At the LAK on r²SCAN geometries level, β-Ga2O3 (C2/m) with Cl on 1.11% of the O sites (6.3×10²⁰ cm⁻³) (periodic array of neutral dopants, site beside 3 Ga (1 of them tetrahedral), at the undoped r2SCAN lattice, no spin-orbit coupling) (remark: the same calculation in HSE06 missed its lab check) shows a calculated band-gap change ΔE_g for jellium electron doping of the pure host to the same carrier concentration of -0.003 eV, a blue shift of the absorption edge of the undoped host at the same electron concentration in jellium of 0.826 eV, an electron optical effective mass (undoped host, same electron concentration, jellium background) of 0.393 mₑ and an unscreened plasma energy ħω_p of the undoped host at the same electron density in jellium of 1.49 eV.
At the HSE06 on r²SCAN geometries level, InP (F-43m) with a substitutional magnesium concentration of 1.2×10²¹ cm⁻³ (6.25% of the indium sublattice) (periodic impurity array (q = 0), undoped r2SCAN+rVV10 latt. params., w/o SOC) (remark: this method missed its lab check) shows a calculated Δ(E_C − E_V) of the pristine host with the same density p of jellium-compensated holes of -0.009 eV, a blue shift of the absorption edge of the undoped host at the same hole concentration in jellium of 0.531 eV, a hole optical mass in the jellium-doped pure host at equal carrier density of 0.523 mₑ and an unscreened plasma energy of the pristine host with as many holes and a uniform compensating background charge of 1.80 eV.